C7H4BrNS (P21) (at 3 GPa) was studied in rVV10, where its calculated bandgap energy equals 2.0 eV.
Within DFT-HSE06, Zr6SiAs2 (P-62m) is found to have an enthalpy of formation of -1.0 eV/atom.
Co2Ir3Mo (P-6m2) (same cell size and shape as MoCu3Co2) was studied in DFT (LDA), where its density of states within about 0.2 eV of the Fermi energy equals 1.046 states/eV per atom, its spin polarization near E_F equals 0.78 % and its largest local magnetic moment (spin contribution) equals 1.294 μB.
Within rMS-RPBEl, TiSe2 (R-3m) (under 8 GPa pressure) is found to have a density of states within about 0.2 eV of the Fermi energy of 0.302 states/eV per atom and a mean Fermi speed of 5.078 10⁵ m/s.
pyrite-type PbO2 (uniaxially strained by +3% along [111], zero transverse strain) was studied in DFT-r2SCAN, where its E(ε) − E(0) equals 8.177 meV atom⁻¹ and its uniaxial normal stress (compression negative) equals 6.984 GPa.
Within SevenNet-0 (machine-learned potential), Ti2ZrPb3O9 (P4/mmm) is found to have an enthalpy of formation of -2.3 eV/atom.
Within DFT-HSE06, Al4PAsSb2 (Amm2) (under 1 GPa pressure) is found to have a mean atomic volume of 25 Å³ per atom.
Within r2SCAN+rVV10, OsCl4 (Cmmm) ((001)-plane biaxial strain: +2%) is found to have a magnetic moment of 0.0 Bohr magnetons per atom.
Within GAM, Fe8Li3ZnGe4 (I4/mmm) is found to have a density of states within about 0.4 eV of the Fermi energy of 0.873 states/eV per atom, a spin polarization near E_F of -62.58 % and a largest local magnetic moment (spin contribution) of 2.775 μB.
InAlRh2O8 (P-1) was studied in DFT-r2SCAN, where its density ρ equals 6.175 g cm⁻³, its average distance from each atom to its closest neighbor equals 1.913 Å, its unit cell dimension a equals 4.585 Å, its lattice constant b equals 5.441 Å, its length of lattice vector c equals 5.500 Å and its mean distance between the rhodium site and the 6 closest atoms equals 1.950 Å.
Within DFT-HSE06, Bi2ZnBa2 (Ibam) (uniaxial strain ∥ [010]: -1.2%) is found to have a calculated bandgap energy of 0.5 eV.
InAlGa4N6 (Cmmm) was studied in GFN1-xTB (tight binding), where its mean atomic volume equals 11 Å³ per atom.
Within DFT-r2SCAN, Pd3Ba2As3 (Immm) is found to have a mean atomic volume of 23 Å³ per atom.
InRuO4 (P2_1/c) ((001)-plane biaxial strain: +3%) was studied in DFT-r2SCAN, where its unit cell dimension a equals 5.856 Å, its lattice constant b equals 4.901 Å, its length of lattice vector c equals 5.499 Å, its density ρ equals 6.342 g cm⁻³, its average distance from each atom to its closest neighbor equals 1.974 Å and its shortest bond length from O to its first coordination sphere equals 1.932 Å.
Mg2STe (Fdd2) was studied in DFT-r2SCAN, where its mean atomic volume equals 28 Å³ per atom.
Within r2SCAN+SOC, CaPdSb (P63/mmc) is found to have an enthalpy of formation of -0.9 eV/atom.